[PBE] magnesium tin fluoride MgSnF₄ (#156): net spin moment = 0.0 Bohr magnetons per atom
[PBE] Cs₂GeP₂ (#72): crystallographic density D_x = 3.73 g/cm^3, formation energy with respect to competing phases = -8 meV per atom, cohesive energy E_c = 2.83 eV per atom
[r2SCAN] scandium iron cobalt carbide Sc₂FeCoC₂ (#132): net spin moment = 0.0 Bohr magnetons per atom
[r2SCAN] UNpFeB6 (Pbam): calculated E_gap = 0.0 eV
[HSEsol] lithium gallium aluminum selenide Li₂GaAlSe₄ (#82): formation energy = -1.1 eV per atom
[r2SCAN+U] chromium titanium chloride CrTiCl₆ (#146): net spin moment = 0.0 Bohr magnetons per atom
[r2SCAN] BeNiF5 (P4/n): average volume per atom = 10 Å3/atom
[PBEsol] thallium silver indium telluride Tl₄AgInTe₄ (#23): average volume per atom = 34 Å3/atom
[r2SCAN] calcium nickel silicide CaNiSi (#44): formation energy = -0.5 eV per atom
[r2SCAN+rVV10] rubidium copper tantalum selenide Rb₂CuTaSe₄ (#22): net spin moment = 0.0 Bohr magnetons per atom
[r2SCAN] MgPd₂ intermetallic (#62): net spin moment = 0.0 Bohr magnetons per atom
[PBE0] thallium silver aluminum fluoride Tl₂AgAlF₆ (#225): calculated lowest direct bandgap = 5.75 eV, crystallographic density D_x = 6.90 g/cm^3
[r2SCAN+rVV10] manganese copper beryllium phosphide Mn₂Cu₂BeP₂ (#63): average volume per atom = 12 Å3/atom
[r2SCAN] CuSO₄ (#11): calculated lowest direct bandgap = 1.37 eV
[r2SCAN] Mg4VO5 (I4/m): modulus of rigidity = 128 GPa, Young's modulus of elasticity = 308 GPa
[HSE06+D3] N₃S₃Cl₃ (#160): calculated lowest direct bandgap = 4.29 eV, crystallographic density D_x = 2.08 g/cm^3, formation energy with respect to competing phases = 425 meV per atom; vs measured: N3S3Cl3 (phase not stated): density = 2.09 g/cm³
[r2SCAN+rVV10] Ag2PO3 (P-31m): net spin moment = 0.0 Bohr magnetons per atom
[PBE] cesium hafnium selenide Cs₂HfSe₃ (#63): net spin moment = 0.0 Bohr magnetons per atom
[r2SCAN] beryllium aluminum carbide BeAl₂C₂ (#122): formation energy = -0.2 eV per atom
[r2SCAN] Ni5PtZn2 (P-4m2): bulk modulus B = 196 GPa
[r2SCAN+U] MnSO₃F₂ (#9): calculated lowest direct bandgap = 4.41 eV
[r2SCAN+U] FeP₂O₆ (#121): formation energy = -2.2 eV per atom
[r2SCAN] LiTiReO6 (P312): calculated E_gap = 2.5 eV
[r2SCAN] titanium chromium hydride TiCrH₄ (#123): maximum local moment m_max = 2.48 μ_B, saturation magnetization = 0.74 T, absolute spin polarisation at the Fermi level = 4 %, energy change from FM to the most stable non-FM ordering = 48 meV per magnetic atom
[r2SCAN] cerium magnesium rhenium boride CeMgRe₂B₈ (#38): average volume per atom = 10 Å3/atom
[PBE] Ge₃Sb₄O₁₂ (#146): average volume per atom = 30 Å3/atom
[r2SCAN+U fit to orders, mean field] LiFeO2 (I-42d), transition: Néel: T_N^MF (total-energy mapping) = 1109 K
[r2SCAN] yttrium magnesium cobalt hydride YMgCoH₆ (#216): formation energy = -0.4 eV per atom
[PBE] holmium niobium ruthenium germanide HoNbRu₄Ge₂ (#141): average volume per atom = 16 Å3/atom
[PBE] AlAsO₄ (#109): modulus of rigidity = 130 GPa, Young's modulus of elasticity = 319 GPa
[r2SCAN+D3] rhombohedral Sb2Te3 (R-3m): net spin moment = 0.0 Bohr magnetons per atom
[r2SCAN] Cs₂GaH₄I (#11): formation energy = -0.6 eV per atom